1. BaGe2 (space group Pnma), La substituting for Ba (9-fold site), 1 in 16: HSE06 (remark: doubtful: it includes the strain energy of another functional's geometry) substitution energy 0.31 eV
2. argutite (germanium oxide), point defect Mg_Ge, substitution level 1/8: HSE06 (remark: doubtful: it includes the strain energy of another functional's geometry) substitution energy 3.34 eV
3. B2 PdCu, point defect Ti_Pd, substitution level 1/16: optPBE-vdW (remark: doubtful: it includes the strain energy of another functional's geometry) substitution energy -1.02 eV
4. CaLaPt4In2 (space group P-6m2), point defect Fe_Pt (next to 3 Ca, 3 In, 1 La and 4 Pt), substitution level 1/16: PBEsol (remark: doubtful) substitution energy 2.11 eV
5. zinc blende cadmium(II) sulfide (space group F-43m), point defect Sr_Cd, substitution level 1/16: r2SCAN substitution energy -2.41 eV
6. Ga4As3Bi (space group P-43m), point defect Sn_Bi, substitution level 1/4: HSE06 (remark: doubtful: it includes the strain energy of another functional's geometry) substitution energy 0.73 eV
7. Hg3Zn5S6Se2 (space group P3m1), Ga substituting for Hg (site 3 of 3), 1 in 9: PET-MAD-S 1.6 (machine-learned potential) substitution energy -1.29 eV
8. Sn3Ge5SeTe7 (space group P1), point defect P_Te (site 2 of 7), substitution level 1/14: r2SCAN (remark: doubtful: it includes the strain energy of another functional's geometry) substitution energy 0.54 eV
9. TaNb3Al12 (space group P2/m), point defect Ga_Al (site 1 of 6), substitution level 1/24: r2SCAN substitution energy 0.10 eV
10. Sb2AsS2 (space group C2/m), point defect In_Sb (3-fold site), substitution level 1/12: SevenNet-l3i5+D3(BJ) (machine-learned potential) substitution energy -0.06 eV
11. Ce2Ni5C3 (space group P4/mbm), point defect Si_C (7-fold site), substitution level 1/12: MACE-MPA-0 (machine-learned potential) substitution energy 1.00 eV
12. MgCoF5 (space group C2/c), point defect Sb_Mg, substitution level 1/8: vdW-DF2 (remark: not the ground state; doubtful: it includes the strain energy of another functional's geometry) substitution energy 3.26 eV
13. Mo3Rh5 (space group Amm2), W substituting for Mo (site 3 of 3), 1 in 12: r2SCAN+rVV10 substitution energy 0.05 eV
14. YSc2N3 (space group Cmcm), point defect S_N (next to 4 Sc and 1 Y), substitution level 1/18: rev-vdW-DF2 (remark: doubtful: it includes the strain energy of another functional's geometry) substitution energy 0.92 eV
15. Ca2AgGa6Sn (space group C222), point defect Sr_Ca, substitution level 1/6: SOGGA11 (remark: doubtful: it includes the strain energy of another functional's geometry) substitution energy -0.10 eV
16. ReO3-type scandium trifluoride, point defect Cl_F, substitution level 1/24: LDA (remark: doubtful: it includes the strain energy of another functional's geometry) substitution energy 2.91 eV
17. discandium carbide (space group P-3m1), point defect Ag_Sc, substitution level 1/18: PET-MAD-S 1.6 (machine-learned potential) substitution energy 1.86 eV
18. ScCu4In (space group F-43m), point defect Ni_Cu, substitution level 1/16: r2SCAN+rVV10 substitution energy 0.03 eV
19. Sc3Cu2Al7 (space group C2/m), point defect Sn_Al (6-fold site), substitution level 1/21: optB86b-vdW (remark: doubtful: it includes the strain energy of another functional's geometry) substitution energy 0.67 eV
20. Cd3HgZn4S8 (space group Pm), point defect Li_Zn (site 1 of 4), substitution level 1/8: r2SCAN substitution energy 0.41 eV
21. enargite-type copper selenophosphate, point defect Sn_Se (site 2 of 3), substitution level 1/16: r2SCAN substitution energy 1.68 eV
22. Sc2O2ClBr, Te substituting for Br in a sheet, 1 in 4: r2SCAN substitution energy 2.90 eV
23. In5As2Sb3 (space group Cm), Si substituting for Sb (site 2 of 3), 1 in 9: PET-MAD-S 1.6 (machine-learned potential) substitution energy 1.08 eV
24. TiCo2Ni3Al4 (space group P4mm), point defect Zn_Al (site 3 of 4), substitution level 1/16: HSE06 substitution energy 0.82 eV
25. Hf2IrSi2 (space group C2/m), Al substituting for Si, 1 in 12: r2SCAN substitution energy 0.59 eV
26. Ta5B2P (space group Fmmm), point defect Hf_Ta (4-fold site), substitution level 1/20: r2SCAN+rVV10 substitution energy 0.64 eV
27. HfTi4NbN6 (space group Pm), point defect Pb_Ti (site 4 of 4), substitution level 1/8: OFR2 (remark: doubtful: it includes the strain energy of another functional's geometry) substitution energy 7.92 eV
28. Li4Sr3Ge2N6 (space group C2/m), point defect C_N (5-fold site), substitution level 1/18: PBEsol substitution energy 3.18 eV
29. Ag2Al (space group P2/m), point defect Mg_Ag (next to 10 Ag and 2 Al), substitution level 1/16: MACE-MPA-0 (machine-learned potential) substitution energy -0.42 eV
30. HfTiInAl (space group P4mm), Zr substituting for Hf, 1 in 8: r2SCAN+D3(BJ)-ATM substitution energy -0.24 eV
31. AuAg3In (space group R3m), point defect Mg_In, substitution level 1/7: r2SCAN (remark: doubtful) substitution energy -0.67 eV
32. Mn5Si3-type Zr5Si3, point defect Cr_Zr (8-fold site), substitution level 1/20: r2SCAN+rVV10 substitution energy 1.63 eV